DFT results

tetragonal TiSrO3 (space group I4/mcm), Si on the O site (SiO) (4-fold site), 1/24 substitution
functional: DFT-HSE06
lattice constant a: 5.675 Å
lattice constant c: 7.787 Å
mean distance from the doped site to its 2 nearest neighbours: 2.347 Å
change in volume per atom: 6.215 %

Y2Pt9Sb (space group P4/mmm), Bi substituting for Sb, 1 in 4
functional: DFT-r2SCAN
lattice constant a: 4.087 Å
lattice constant c: 12.26 Å
mean distance from the doped site to its 12 nearest neighbours: 2.911 Å
change in volume per atom: 0.508 %

tetragonal PdMgSrSi2 (space group I-4m2), Co on the Pd site (CoPd), 1/5 substitution
functional: DFT-r2SCAN
lattice constant a: 4.267 Å
lattice constant c: 10.81 Å
mean distance from the doped site to its 4 nearest neighbours: 2.502 Å
change in volume per atom: -0.538 %

tetragonal Si4CGe3 (space group I-42m)
functional: DFT-r2SCAN
lattice constant a: 5.251 Å
lattice constant c: 10.38 Å

15R-SiC, S on the C site (SC) (site 2 of 5), 1/35 substitution
functional: DFT-r2SCAN
lattice constant a: 3.094 Å
lattice constant c: 37.94 Å
mean distance from the doped site to its 4 nearest neighbours: 2.207 Å
change in volume per atom: 1.476 %

monoclinic Fe2Ba2LiN3 (space group C2/c), C on the N site (CN) (6-fold site), 1/12 substitution
functional: DFT-PBEsol
lattice constant a: 6.754 Å
lattice constant b: 11.56 Å
lattice constant c: 6.658 Å
mean distance from the doped site to its 2 nearest neighbours: 1.780 Å
change in volume per atom: 0.868 %

monoclinic Sn7Co2La3 (space group P2/m), Zn on the Co site (ZnCo), 1/4 substitution
functional: DFT-PBEsol
lattice constant a: 4.601 Å
lattice constant b: 4.580 Å
lattice constant c: 13.99 Å
mean distance from the doped site to its 5 nearest neighbours: 2.656 Å
change in volume per atom: 1.681 %

pyrite-type CoPS, Cl on the S site (ClS), 1/8 substitution
functional: DFT-r2SCAN
lattice constant a: 5.426 Å
mean distance from the doped site to its 4 nearest neighbours: 2.325 Å
change in volume per atom: 1.146 %

orthorhombic CrTa5 (space group Cmmm)
functional: DFT-r2SCAN
lattice constant a: 4.613 Å
lattice constant b: 13.70 Å
lattice constant c: 3.225 Å
density: 15.59 g/cm³
mean distance to the nearest neighbour: 2.738 Å
shortest distance between two atoms: 2.657 Å

TaW3N4 (space group P-6m2), C substituting for N (next to 3 Ta and 3 W), 1 in 16
functional: DFT-r2SCAN
lattice constant a: 2.882 Å
lattice constant c: 11.51 Å
mean distance from the doped site to its 6 nearest neighbours: 2.193 Å
change in volume per atom: 0.216 %

tetragonal SnZrSe4 (space group I-4), Ga on the Sn site (GaSn), 1/5 substitution
functional: DFT-r2SCAN
lattice constant a: 5.954 Å
lattice constant c: 10.86 Å
mean distance from the doped site to its 4 nearest neighbours: 2.419 Å
change in volume per atom: -2.651 %

tetragonal GaPd4Y5 (space group P4/mmm)
functional: DFT-r2SCAN
lattice constant a: 3.515 Å
lattice constant c: 17.57 Å
density: 7.193 g/cm³
mean distance to the nearest neighbour: 3.033 Å
shortest distance between two atoms: 3.018 Å

orthorhombic CuRuO4 (space group Pnc2), Ti on the Ru site (TiRu), 1/4 substitution
functional: DFT-r2SCAN
lattice constant a: 4.887 Å
lattice constant b: 4.407 Å
lattice constant c: 5.557 Å
mean distance from the doped site to its 6 nearest neighbours: 1.962 Å
change in volume per atom: -0.869 %

tetragonal CdAs2 (space group I4_122), Re on the Cd site (ReCd), 1/8 substitution
functional: DFT-r2SCAN
lattice constant a: 8.042 Å
lattice constant c: 4.580 Å
mean distance from the doped site to its 4 nearest neighbours: 2.458 Å
change in volume per atom: -2.945 %

L12 Pt3Ti, Zr on the Pt site (ZrPt), 8.33% Zr doping
functional: DFT-r2SCAN
lattice constant a: 3.958 Å
mean distance from the doped site to its 12 nearest neighbours: 2.836 Å
change in volume per atom: 2.907 %

CdI2-type SnSe2, Si on the Sn site (SiSn), 1/9 substitution
functional: r2SCAN+rVV10
lattice constant a: 3.794 Å
lattice constant c: 6.240 Å
mean distance from the doped site to its 6 nearest neighbours: 2.519 Å
change in volume per atom: -1.769 %

tetragonal Sn2MoO6 (space group P4_2/mnm)
functional: DFT-r2SCAN
lattice constant a: 4.723 Å
lattice constant c: 9.621 Å

orthorhombic Sn2BaF5I (space group Pmma), S on the F site (SF) (site 3 of 3), 1/20 substitution
functional: DFT-PBEsol
lattice constant a: 9.593 Å
lattice constant b: 4.289 Å
lattice constant c: 9.026 Å
mean distance from the doped site to its nearest neighbour: 2.486 Å
change in volume per atom: 4.806 %

tetragonal Cu3MnSr2As4 (space group P-4m2)
functional: DFT-PBEsol
remark: not the ground state
lattice constant a: 4.281 Å
lattice constant c: 10.07 Å

stannite Cu2HgGeS4 (space group I-42m), Te substituting for Cu, 1 in 10
functional: DFT-r2SCAN
lattice constant a: 5.575 Å
lattice constant c: 10.58 Å
change in volume per atom: 3.228 %

tetragonal SnTe3 (space group P4/mmm)
functional: DFT-r2SCAN
lattice constant a: 4.465 Å
lattice constant c: 6.499 Å
density: 6.427 g/cm³
mean distance to the nearest neighbour: 3.157 Å
shortest distance between two atoms: 3.157 Å

cubic AlCoMn2 (space group F-43m), Au on the Al site (AuAl), 25% Au doping
functional: DFT-r2SCAN
remark: doubtful: the run may have ended in a false, metastable or unconverged electronic or spin state
lattice constant a: 5.937 Å
mean distance from the doped site to its 8 nearest neighbours: 2.644 Å
change in volume per atom: 1.538 %

akimotoite (MgSiO3) (space group R-3), Au substituting for Si, 1 in 8
functional: DFT-HSE06
lattice constant a: 4.805 Å
lattice constant c: 13.62 Å
mean distance from the doped site to its 6 nearest neighbours: 2.034 Å
change in volume per atom: 3.807 %

rhombohedral Al3Cu4 (space group R3m), Zn on the Al site (ZnAl) (site 3 of 3), 8.33% Zn doping
functional: DFT-r2SCAN
lattice constant a: 2.710 Å
lattice constant c: 43.21 Å
mean distance from the doped site to its 12 nearest neighbours: 2.645 Å
change in volume per atom: -0.528 %

orthorhombic Ir7Nb5 (space group Pmm2), Cu on the Ir site (CuIr) (site 5 of 5), 1/14 substitution
functional: DFT-r2SCAN
lattice constant a: 2.827 Å
lattice constant b: 13.66 Å
lattice constant c: 4.821 Å
mean distance from the doped site to its 12 nearest neighbours: 2.785 Å
change in volume per atom: -0.382 %

rhombohedral GeBi2S4 (space group R-3m)
functional: r2SCAN+rVV10
lattice constant a: 3.958 Å
lattice constant c: 37.57 Å
density: 6.046 g/cm³
mean distance to the nearest neighbour: 2.720 Å
mean spacing of the layers: 12.52 Å

orthorhombic Co5TaTi6 (space group Immm)
functional: DFT-PBEsol
lattice constant a: 4.202 Å
lattice constant b: 6.029 Å
lattice constant c: 12.60 Å
density: 7.940 g/cm³
mean distance to the nearest neighbour: 2.528 Å
shortest distance between two atoms: 2.495 Å

monoclinic K2H6CoP2O8 (space group C2/m)
functional: DFT-HSE06
lattice constant a: 12.67 Å
lattice constant b: 5.331 Å
lattice constant c: 7.429 Å

LaIr2SnGe (space group P4/nmm)
functional: DFT-r2SCAN
lattice constant a: 4.429 Å
lattice constant c: 10.43 Å

cubic AlCu2Ti (space group Fm-3m), Si on the Al site (SiAl), 1/8 substitution
functional: DFT-r2SCAN
lattice constant a: 5.969 Å
mean distance from the doped site to its 8 nearest neighbours: 2.555 Å
change in volume per atom: -0.598 %

triclinic Sb4S2SeTe3 (space group P1), Br on the Se site (BrSe), 1/4 substitution
functional: rVV10
lattice constant a: 4.244 Å
lattice constant b: 7.370 Å
lattice constant c: 10.12 Å
mean distance from the doped site to its 6 nearest neighbours: 3.298 Å
change in volume per atom: 2.125 %

trigonal Hf3S3Se2Te (space group P3m1), Cl on the Te site (ClTe), 1/4 substitution
functional: r2SCAN+D3(BJ)
lattice constant a: 3.701 Å
lattice constant c: 18.45 Å
mean distance from the doped site to its 3 nearest neighbours: 2.643 Å
change in volume per atom: -1.173 %